Calculated properties

Within MACE-MPA-0+D3(BJ) (machine-learned potential), InAl5Sb6 (P31m) is found to have a volume of 29.8 Å³/atom. Within DFT-LDA, TiMoSi2 (Pmm2) (-0.75% biaxial strain parallel to (001)) is found to have a calculated band gap of 0.00 eV. In the lab, unstrained NaMnAs (PbFCl type, P4/nmm) shows an ordered moment of 4.01 μB (for Mn, extrapolated to 0 K). NaMnAs (P4/nmm) (+1.2% biaxial strain parallel to (110)) was studied in DFT (PBE), where its largest spin moment on one atom equals 3.312 μB. WTi3Si2Ta2 (Pm) was studied in MACE-MPA-0 (machine-learned potential), where its volume equals 15.8 Å³/atom.